- monoclinic ordered Hf₀.₂₅Zr₀.₇₅O₂ [No. 6]: GGA-PBEsol static dielectric constant 26.9
- tetragonal Sr₂OPo [No. 129]: HSE lowest zone-center optical phonon frequency (negative if imaginary) 39.98 cm⁻¹
- orthorhombic BaSrCaAs₂ [No. 36]: GGA-PBEsol B_0 32 GPa
- trigonal KPbTlBr₆ [No. 149]: GGA-PBEsol elastic stiffness constant C33 10.54 GPa, elastic stiffness constant C44 4.37 GPa, ν_H 0.356, longitudinal sound velocity v_l (polycrystalline) 1.886 km/s, aggregate shear-wave velocity V_S 0.892 km/s, Θ_D (elastic) 89.38 K